Computed values

* Sc in place of Al paired with a vacancy of N at the 180° domain wall on (21-30) in wurtzite AlN, an IDB* with a kink every 2½ cells, whose step moves those kinks, charge +1, defect at (0.333, 0.667, 0) and (-0.333, 0.333, 0) of the non-polar parent's cell, one defect per 82 Å² of wall: HSE06 on r2SCAN+rVV10 geometries (remark: not checked against measurements; uncorrected for its images' field, which can attract the wall) highest overall climb for the wall to pass the defect (easier direction) 1.386 eV, highest overall climb for the wall to pass the defect (harder direction) 1.386 eV
* V_O point defect at the 180° DW on (010) in o-HfO₂ (Pca2_1), wall without tetragonal-mode reversal or polar-layer shift, moving with O kept inside its metal tetrahedron, one q = +2 defect per 53 Å² of wall, located at (0.25, 0.25, 0.25) in the non-polar parent cell, 4-fold O site: HSE06 on r2SCAN+rVV10 geometries (remark: not checked against measurements; the wall slides freely from some places; uncorrected for its images' field, which can attract the wall) highest overall climb for the wall to pass the defect (easier direction) 0.985 eV, highest overall climb for the wall to pass the defect (harder direction) 0.988 eV
* B_Ga–Sc_Ga complex at a (101̄0)-oriented 180° domain wall in wurtzite-phase GaN, zigzag inversion domain boundary (IDB*), charge state q = 0, defect at fractional coordinates (0.333, 0.667, 0) and (-0.333, 0.333, -0.5) of the non-polar parent cell, one defect per 99 Å² of wall, planar wall motion: PBEsol on r2SCAN+rVV10 geometries (remark: not checked against measurements) highest overall climb for the wall to pass the defect (easier direction) 3.505 eV, highest overall climb for the wall to pass the defect (harder direction) 3.576 eV, barrier for the same area of wall without the defect 3.305 eV
* Mn in place of Ti paired with a vacancy of O at the 180° domain wall on (100) in tetragonal PbTiO3, with a and b clamped to SrTiO3, charge 0, defect at (0.5, 0.5, 0.5) and (0.5, 0.5, 0) of the non-polar parent's cell, one defect per 65 Å² of wall, wall moving held flat: LDA on r2SCAN+rVV10 geometries (remark: not checked against measurements; the defect partly reverses its neighbours; the wall slides freely from some places; may not be converged with the cell's length) highest overall climb for the wall to pass the defect (easier direction) 0.505 eV, highest overall climb for the wall to pass the defect (harder direction) 0.691 eV
* V_O point defect at the 180° DW on (100) in o-ZrO₂ (Pca2_1), wall without tetragonal-mode reversal or polar-layer shift, moving with O kept inside its metal tetrahedron, one q = +2 defect per 51 Å² of wall, located at (0.25, 0.75, 0.25) in the non-polar parent cell, 3-fold O site: HSE06 on r2SCAN+rVV10 geometries (remark: not checked against measurements; the defect changes its form as the wall passes; a layer can be half reversed, so the wall's places are only nominal; the wall slides freely from some places; the fixed cell favours places midway through a step; depends on the cell's width; uncorrected for its images' field, which can attract the wall) highest overall climb for the wall to pass the defect (easier direction) 0.651 eV, highest overall climb for the wall to pass the defect (harder direction) 0.662 eV
* Mg_Al–O_N complex at the 180° domain wall lying in the (112̄0) plane of wurtzite AlN, armchair IDB, q = 0, defect sites (0.333, 0.667, 0) and (-0.333, 0.333, 0) in the nonpolar reference cell, 1 complex per 107 Å² of boundary, IDB constrained to migrate as a flat plane: PBEsol on r2SCAN+rVV10 geometries (remark: not checked against measurements) highest overall climb for the wall to pass the defect (easier direction) 1.981 eV, highest overall climb for the wall to pass the defect (harder direction) 1.997 eV, barrier for the same area of wall without the defect 1.873 eV
* Y in place of Hf paired with a vacancy of O at the head-to-tail 90° domain wall on (011) in polar orthorhombic (Pca21) HfO2, a twin that exchanges b and c, by the operation (a,c,b), charge +1, defect at (0, 0, 0) and (0.25, -0.25, -0.25) of the non-polar parent's cell, 3-fold O site, one defect per 74 Å² of wall, wall moving with oxygen staying in its cation tetrahedron: HSE06 on r2SCAN+rVV10 geometries (remark: not checked against measurements; the periodic cell distorts the wall's potential step; the wall slides freely from some places; only estimated from the clean wall's barrier; uncorrected for its images' field, which can attract the wall) highest overall climb for the wall to pass the defect (easier direction) 0.717 eV, highest overall climb for the wall to pass the defect (harder direction) 0.719 eV
* Al-for-Zr substitution at the (100)-plane 180° ferroelectric domain wall in o-phase (Pca2_1) ZrO₂, with the tetragonal pattern reversed and the polar layers in register, charge -1, defect at (0, 0, 0) of the non-polar parent's cell, one defect per 51 Å² of wall, wall moving with oxygen crossing the cation plane: PBEsol on r2SCAN+rVV10 geometries (remark: not checked against measurements; the wall slides freely from some places; uncorrected for its images' field, which can attract the wall) highest overall climb for the wall to pass the defect (easier direction) 0.320 eV, highest overall climb for the wall to pass the defect (harder direction) 0.498 eV
* (Al_Hf, V_O) defect pair at the 180° domain wall parallel to (010) in the polar orthorhombic Pca2₁ phase of HfO₂, tetragonal mode preserved across the wall, polar layers in registry, charge state +1, defect pair at (0, 0, 0) and (-0.25, -0.25, 0.25) in the nonpolar parent cell, 3-fold coordinated O site, one pair per 53 Å² of wall, wall motion with O remaining inside its cation tetrahedron: HSE06 on r2SCAN+rVV10 geometries (remark: not checked against measurements; the wall slides freely from some places; uncorrected for its images' field, which can attract the wall) highest overall climb for the wall to pass the defect (easier direction) 1.313 eV, highest overall climb for the wall to pass the defect (harder direction) 1.497 eV
* Sr in place of Hf at the 180° domain wall on (010) in polar orthorhombic (Pca21) Hf0.5Zr0.5O2, with the tetragonal pattern kept and the polar layers in register, cations ordered in planes that alternate along c, charge -2, defect at (0, 0, 0) of the non-polar parent's cell, one defect per 53 Å² of wall, wall moving with oxygen staying in its cation tetrahedron: r2SCAN on r2SCAN+rVV10 geometries (remark: not checked against measurements; the wall slides freely from some places; uncorrected for its images' field, which can attract the wall) highest overall climb for the wall to pass the defect (easier direction) 0.324 eV, highest overall climb for the wall to pass the defect (harder direction) 0.342 eV
* Si-for-Zr substitution at the (100)-plane 180° ferroelectric domain wall in o-phase (Pca2_1) ZrO₂, no sign change of the tetragonal X_2⁻ mode, polar layers in register, net charge 0, defect at fractional position (0, 0, 0) of the nonpolar parent, wall area 51 Å² per defect, wall migration by the shift-inside path (O stays in its cation tetrahedron): r2SCAN+rVV10 (remark: not checked against measurements; the defect partly reverses its neighbours; the wall slides freely from some places; the fixed cell favours places midway through a step; depends on the cell's width; a well on the path isn't counted; only estimated from the clean wall's barrier) highest overall climb for the wall to pass the defect (easier direction) 0.585 eV, highest overall climb for the wall to pass the defect (harder direction) 1.045 eV
* a vacancy of O at the 180° domain wall on (010) in polar orthorhombic (Pca21) Hf0.5Zr0.5O2, with the tetragonal pattern kept and the polar layers in register, cations ordered in planes that alternate along c, charge +2, defect at (0.25, 0.25, 0.25) of the non-polar parent's cell, 4-fold O site, one defect per 53 Å² of wall, wall moving with oxygen staying in its cation tetrahedron: HSE06 on r2SCAN+rVV10 geometries (remark: not checked against measurements; the wall slides freely from some places; uncorrected for its images' field, which can attract the wall) highest overall climb for the wall to pass the defect (easier direction) 0.832 eV, highest overall climb for the wall to pass the defect (harder direction) 0.884 eV
* Sc_Ga–Sc_Ga pair at the 180° (101̄0) domain wall in wurtzite GaN, zigzag inversion domain boundary (IDB*), charge state q = 0, defect at fractional coordinates (0.333, 0.667, 0) and (-0.667, -0.333, 0) of the non-polar parent cell, one defect per 99 Å² of wall, planar wall motion: r2SCAN+rVV10 (remark: not checked against measurements) highest overall climb for the wall to pass the defect (easier direction) 3.556 eV, highest overall climb for the wall to pass the defect (harder direction) 3.556 eV, barrier for the same area of wall without the defect 3.439 eV
* Si-for-Hf substitution at the (010)-plane 180° ferroelectric domain wall in o-phase (Pca2_1) HfO₂, with the tetragonal pattern kept and the polar layers in register, at -1% biaxial strain across the polar axis, charge 0, defect at (0, 0, 0) of the non-polar parent's cell, one defect per 53 Å² of wall, wall moving with oxygen staying in its cation tetrahedron: r2SCAN on r2SCAN+rVV10 geometries (remark: not checked against measurements; the wall slides freely from some places) highest overall climb for the wall to pass the defect (easier direction) 1.030 eV, highest overall climb for the wall to pass the defect (harder direction) 1.045 eV
* La in place of Hf paired with a vacancy of O at the 180° domain wall on (100) in polar orthorhombic (Pca21) Hf0.5Zr0.5O2, with the tetragonal pattern reversed and the polar layers in register, cations ordered in planes that alternate along c, charge +1, defect at (0, 0, 0) and (0.25, -0.25, 0.25) of the non-polar parent's cell, 3-fold O site, one defect per 51 Å² of wall, wall moving with oxygen crossing the cation plane: r2SCAN on r2SCAN+rVV10 geometries (remark: not checked against measurements; the defect changes its form as the wall passes; a layer can be half reversed, so the wall's places are only nominal; the defect's form is only metastable; the wall slides freely from some places; a well on the path isn't counted; uncorrected for its images' field, which can attract the wall) highest overall climb for the wall to pass the defect (easier direction) 1.644 eV, highest overall climb for the wall to pass the defect (harder direction) 1.671 eV
* substitutional Si on the Hf site at the 90° head-to-tail (011) domain wall of orthorhombic Pca2_1 Hf₀.₅Zr₀.₅O₂, a twin that exchanges b and c, by the operation (a,c,b), cations ordered in planes that alternate along a, charge 0, defect at (0, 0, 0) of the non-polar parent's cell, one defect per 75 Å² of wall, wall moving with oxygen staying in its cation tetrahedron: r2SCAN+rVV10 (remark: not checked against measurements; the wall slides freely from some places; only estimated from the clean wall's barrier) highest overall climb for the wall to pass the defect (easier direction) 0.633 eV, highest overall climb for the wall to pass the defect (harder direction) 0.633 eV